At the PBEsol + Boltzmann transport with a constant mean free path level, hexagonal HfNi3 (P6_3/mmc, #194) (cell and coordinates from the r²SCAN meta-GGA) (remark: the same calculation in r2SCAN missed its lab check; the mean Hall coefficient's sign depends on the scattering that is assumed; so anisotropic that a polycrystal's value can lie far from the mean) shows a 295 K ordinary Hall coeff. (low field, B along a, − for electrons, + for holes) of -4.60 ×10⁻¹⁰ m³/C, a weak-field ordinary Hall constant at 295 K for a c-axis field (positive if hole-like) of 11.1 ×10⁻¹⁰ m³/C and an ordinary ⟨R_H⟩ (295 K, B → 0, orientation average) of 0.631 ×10⁻¹⁰ m³/C.